Computed values

DFT (PBEsol) predicts that a (10-10)-oriented rhombohedral In5Sn surface in R32, no. 155 (8.2 Å thick) has a mean distance to the nearest neighbour of 3.147 Å, a distance between the film's outermost nuclei of 6.697 Å and a shortest distance between two atoms of 3.030 Å.
DFT (r2SCAN) gives a (110)-oriented tetragonal YHfIr2 surface in P4/mmm, no. 123 (6.8 Å thick) a mean distance to the nearest neighbour of 2.785 Å, a distance between the film's outermost nuclei of 5.068 Å and a shortest distance between two atoms of 2.655 Å.
DFT (r2SCAN) predicts that the (10-10) surface of Sr2MgNiIn6 in P-3m1 (12.0 Å film) has a mean distance to the nearest neighbour of 2.840 Å, a distance between the film's outermost nuclei of 10.24 Å and a shortest distance between two atoms of 2.587 Å.
DFT (PBEsol) gives a (10-10)-oriented hexagonal Mn3Ga surface in P63/mmc, no. 194 (8.8 Å thick) (remark: not the ground state; doubtful) a mean distance to the nearest neighbour of 2.463 Å, a distance between the film's outermost nuclei of 7.527 Å and a shortest distance between two atoms of 2.406 Å.
HSE06+D3 predicts that a 2D slab of monoclinic barium pyroselenite in C2/c, no. 15 (1 layer thick) has a mean distance to the nearest neighbour of 1.828 Å, a height between the outermost atoms of 3.382 Å, a lattice constant a of 4.823 Å and a lattice constant b of 9.313 Å.
DFT (PBEsol) gives a (10-10)-oriented hexagonal Pt5Ni surface in P-62m, no. 189 (12.2 Å thick) a mean distance to the nearest neighbour of 2.614 Å, a distance between the film's outermost nuclei of 10.68 Å and a shortest distance between two atoms of 2.570 Å.
DFT (r2SCAN) predicts that the (100) surface of Hf2ZrNi in Pnma (8.8 Å film) has a mean distance to the nearest neighbour of 2.516 Å, a distance between the film's outermost nuclei of 8.194 Å and a shortest distance between two atoms of 2.430 Å.
DFT (r2SCAN) predicts that a (110)-oriented orthorhombic Ti2RuNiGe2 surface in Pmn21, no. 31 (9.7 Å thick) has a mean distance to the nearest neighbour of 2.395 Å, a distance between the film's outermost nuclei of 9.334 Å and a shortest distance between two atoms of 2.294 Å.
DFT (r2SCAN) gives a (11-20)-oriented hexagonal HfZrSbAs surface in P-6m2, no. 187 (3.9 Å thick) a mean distance to the nearest neighbour of 2.681 Å, a distance between the film's outermost nuclei of 3.253 Å and a shortest distance between two atoms of 2.608 Å.
DFT (r2SCAN) gives the (11-20) surface of BaPt in P63/mmc (12.5 Å film) a mean distance to the nearest neighbour of 2.920 Å, a distance between the film's outermost nuclei of 10.28 Å and a shortest distance between two atoms of 2.731 Å.
DFT (r2SCAN) gives a (100)-oriented orthorhombic TaNbNi surface in Fddd, no. 70 (6.3 Å thick) a mean distance to the nearest neighbour of 2.507 Å, a distance between the film's outermost nuclei of 4.975 Å and a shortest distance between two atoms of 2.429 Å.
DFT (r2SCAN) predicts that a (100)-oriented tetragonal MgZrAg surface in P4/nmm, no. 129 (11.5 Å thick) has a mean distance to the nearest neighbour of 2.880 Å, a distance between the film's outermost nuclei of 10.12 Å and a shortest distance between two atoms of 2.778 Å.
DFT (r2SCAN) predicts that the (110) surface of Ti2CoPd in P4/mmm (5.9 Å film) (remark: doubtful) has a mean distance to the nearest neighbour of 2.551 Å, a distance between the film's outermost nuclei of 4.187 Å and a shortest distance between two atoms of 2.466 Å.
DFT (r2SCAN) predicts that a (010)-oriented monoclinic InGaPSb surface in Cm, no. 8 (4.2 Å thick) has a mean distance to the nearest neighbour of 2.438 Å, a distance between the film's outermost nuclei of 3.451 Å and a shortest distance between two atoms of 2.289 Å.
DFT (r2SCAN) predicts that a (101)-oriented tetragonal Mg4SnSb surface in P4/mmm, no. 123 (3.9 Å thick) has a mean distance to the nearest neighbour of 2.855 Å, a distance between the film's outermost nuclei of 1.847 Å and a shortest distance between two atoms of 2.825 Å.
DFT (r2SCAN) predicts that the (100) surface of Sr2Ca2SbBiO in I4mm (9.5 Å film) has a mean distance to the nearest neighbour of 2.728 Å, a distance between the film's outermost nuclei of 7.332 Å and a shortest distance between two atoms of 2.324 Å.